Simulation summary

Calculations on tetragonal BaIn₄ (I4/mmm, tetragonal) with r2SCAN meta-GGA yield a mean force-constant self-term for Ba of 36 N/m and a mean force-constant self-term for In of 70 N/m.
With r²SCAN+U, we obtain for Ni2FeSbO6 (R3) a mean force-constant self-term for Ni of 211 N/m, a mean force-constant self-term for Fe of 224 N/m, a mean force-constant self-term for Sb of 552 N/m and a mean force-constant self-term for O of 221 N/m.
With r²SCAN+U, we obtain for monoclinic O₉P₃W (Cc, monoclinic) a mean force-constant self-term for W of 409 N/m, a mean force-constant self-term for P of 1044 N/m and a mean force-constant self-term for O of 408 N/m.
With r2SCAN meta-GGA, we obtain for tetragonal CrO₆PdTi (P4₂nm, tetragonal) a mean force-constant self-term for Pd of 553 N/m, a mean force-constant self-term for Cr of 339 N/m, a mean force-constant self-term for Ti of 228 N/m and a mean force-constant self-term for O of 226 N/m.
With r²SCAN+rVV10, we obtain for rhombohedral NaSe₂Sm (R3̄m, rhombohedral) a mean force-constant self-term for Na of 29 N/m, a mean force-constant self-term for Sm of 121 N/m and a mean force-constant self-term for Se of 88 N/m.
With r²SCAN+rVV10, we obtain for orthorhombic BaDy₂S₄ (Pnma, orthorhombic) a mean force-constant self-term for Ba of 80 N/m, a mean force-constant self-term for Dy of 138 N/m and a mean force-constant self-term for S of 103 N/m.
With r2SCAN meta-GGA, we obtain for rock-salt scandium mononitride a mean force-constant self-term for Sc of 238 N/m and a mean force-constant self-term for N of 197 N/m.
Calculations on monoclinic Cr₂MnSe₆ (C2/m, monoclinic) with r²SCAN+rVV10 yield a mean force-constant self-term for Mn of 157 N/m, a mean force-constant self-term for Cr of 127 N/m and a mean force-constant self-term for Se of 111 N/m.
With r2SCAN meta-GGA, we obtain for tetragonal HfO₈Zr₃ (I4̄2m, tetragonal) a mean force-constant self-term for Hf of 329 N/m, a mean force-constant self-term for Zr of 323 N/m and a mean force-constant self-term for O of 220 N/m.
With r2SCAN meta-GGA, we obtain for monoclinic Cu₂GeS₃TeZn (Cm, monoclinic) a mean force-constant self-term for Cu of 65 N/m, a mean force-constant self-term for Zn of 91 N/m, a mean force-constant self-term for Ge of 200 N/m, a mean force-constant self-term for Te of 149 N/m and a mean force-constant self-term for S of 143 N/m.
With r2SCAN meta-GGA, we obtain for chalcopyrite As₂BeSn (I4̄2d, tetragonal) a mean force-constant self-term for Be of 116 N/m, a mean force-constant self-term for Sn of 177 N/m and a mean force-constant self-term for As of 163 N/m.
With r²SCAN+rVV10, we obtain for Cr2SeS3 (P3m1) a mean force-constant self-term for Cr of 261 N/m, a mean force-constant self-term for Se of 146 N/m and a mean force-constant self-term for S of 161 N/m.
With r²SCAN+rVV10, we obtain for trigonal GeSe₂Zn (P3m1, trigonal) a mean force-constant self-term for Zn of 95 N/m, a mean force-constant self-term for Ge of 73 N/m and a mean force-constant self-term for Se of 106 N/m.
With r²SCAN+U, we obtain for elpasolite CrF₆NaRb₂ a mean force-constant self-term for Rb of 45 N/m, a mean force-constant self-term for Na of 64 N/m, a mean force-constant self-term for Cr of 464 N/m and a mean force-constant self-term for F of 108 N/m.
Calculations on monoclinic Co₅O₈Sb (C2/c, monoclinic) with r²SCAN+U yield a mean force-constant self-term for Co of 194 N/m, a mean force-constant self-term for Sb of 571 N/m and a mean force-constant self-term for O of 208 N/m.
With r²SCAN+rVV10, we obtain for tetragonal Br₄Cl₂Cs₂Ir (I4/mmm, tetragonal) a mean force-constant self-term for Cs of 28 N/m, a mean force-constant self-term for Ir of 306 N/m, a mean force-constant self-term for Br of 77 N/m and a mean force-constant self-term for Cl of 79 N/m.